## cadmium(II) chloride (CdCl2), freestanding sheet, uniaxial strain ε_yy = +2%, y in-plane and ⊥ shortest lattice vector
PBE results
calculated smallest direct gap: 3.830 eV

## InGaS2 (R3m)
PBEsol+D3(BJ) results
bulk modulus: 41 GPa

## Mg1 O4 Zn3 (Pmm2), -1.6% uniaxial deformation along [100]
PBEsol results
energy relative to the unstrained cell: 1.094 meV/atom
uniaxial stress, positive in tension: -1.709 GPa

## Ga2AlN3 (P3m1), P3m1 order with 33% unlike pairs
SCAN results
remark: doubtful: it includes the strain energy of another functional's geometry
formation energy: -0.91 eV per atom